Calculated properties

| crystal | space group | system | method | remark | result |
|---|---|---|---|---|---|
| In₆PAs₅ | R3 | oxygen dopant on an arsenic site (site 2 of 3), 1 out of 20 | hybrid DFT (HSE06) | - | largest atomic spin magnetic moment 0.038 Bohr magnetons |
| V₂TiO₅ | Cmcm | - | DFT-PBEsol | - | compression modulus 167 GPa |
| (100)-oriented TiRuO₃ surface | P2₁/m | 10.4 Å slab | PBEsol+U | - | ionization energy 5.44 eV |
| fluorite-type PtAl2 | Fm-3m | In substituting for Pt, 1 in 16 | DFT (r2SCAN) | - | a 5.934 Å; avg. dopant–NN distance (8 neighbors) 2.761 Å; volume change per atom 1.489 % |
| SnAu2F8 | P-1 | - | SevenNet-l3i5+D3(BJ) (machine-learned potential) | without LO-TO splitting | highest Γ-point phonon frequency 593 cm^-1 |
| orthorhombic CuGeO₃ | Pmma | gold dopant on a germanium site, 1 out of 6 | r2SCAN+rVV10 | not the ground state | a 8.322 Å; lattice parameter b 2.994 Å; lattice constant c 4.759 Å; avg. dopant–NN distance (4 neighbors) 2.099 Å; volume change per atom 1.770 % |
| Nb₄Co₂Ag | Cmmm | - | r2SCAN+rVV10 | - | DOS near EF (about ±0.4 eV) 0.947 states/eV per atom; Nb₄Co₃–Nb₄Ag₃ mixing energy (P6/mmm endmembers as reference) 70.67 meV per atom |
| MoI₃ | Pmmn | tellurium dopant on an iodine site (site 2 of 4), 1 out of 24 | r2SCAN+rVV10 | doubtful: the cell may not be fully relaxed | ΔE_sub 1.29 eV |